Crystal; Space group; System; Theory; Remark; Result
Ca2RhIr3Sn4; P-4m2; neutral Sn vacancy (site 2 of 3), 30-atom cell; r2SCAN meta-GGA; -; "mean outward shift of the defect site's first shell of neighbours 0.039 Å; largest shift of a host atom 0.156 Å"
SmCoGe; -; (100)-cut slab, thickness of about 11 Å, with substitution of the outermost Ge by Pb; GGA-PBEsol; doubtful; "mean distance to the nearest neighbour 2.503 Å; height between the outermost atoms 10.95 Å; distance from a replaced site to the nearest atom of the rest of the film 2.617 Å"
SnSiTe₃; P-31m; freestanding sheet, 1L; HSE06 hybrid DFT; doubtful; calculated smallest direct gap 0.407 eV
KFeFCl₂; P4/mmm; Br incorporated on the F sublattice, 1 out of 6; PBEsol+DMFT; -; "largest lasting moment of a d shell in the paramagnet 3.880 μB; largest instantaneous moment of a d shell 3.896 μB"
MoRh₃Zn₂(101) surface; P4/mmm; thickness t = 10.9 Å; HSE06 hybrid DFT; doubtful: it includes the strain energy of another functional's geometry; surface energy 2.14 J/m²
Co₃Al₄(0001) surface; R-3m; thickness t = 12.8 Å; r2SCAN meta-GGA; -; "mean distance to the nearest neighbour 2.402 Å; distance between the film's outermost nuclei 11.16 Å; shortest distance between two atoms 2.379 Å"
LaRu₂NiGa₄; R-3m; -; HSE12s; -; calculated band gap 0.00 eV
TiAl₂; Cmmm; Ag incorporated on the Ti sublattice, with 5.56% silver; r2SCAN meta-GGA; -; density of states within about 0.4 eV of the Fermi level 0.444 states/eV per atom
V₃Ru₄Ni(100) surface; I4/mmm; thickness t = 8.4 Å; BEEF-vdW; -; work function 4.94 eV
YAgSeTe; Cmm2; neutral Ag vacancy, 32-atom cell, chemical potentials of the pure elements; r2SCAN meta-GGA; -; formation energy 0.71 eV
La2GeI2; R-3m; sheet, 1 layer; DFT-LDA; -; calculated band gap 0.24 eV
Ba3ZrRu2O9; P63/mmc; W substituting for Ru, 1 in 4; BEEF-vdW; doubtful: it includes the strain energy of another functional's geometry; substitution energy -4.15 eV
ZnP₂(100) surface; Pna2₁; thickness t = 13.8 Å; GGA-PBEsol; -; surface energy 0.62 J/m²
NbVMo₂Pt₈; Fmmm; -; GGA-PBEsol; -; formation energy -0.53 eV per atom
Hf₂Zr₃C₂N₃; I4/mmm; -; HSEsol; -; calculated band gap 0.00 eV
CsKPdH₄; I-4m2; Sr incorporated on the Cs sublattice, 1 out of 4; rVV10; -; substitution energy -0.86 eV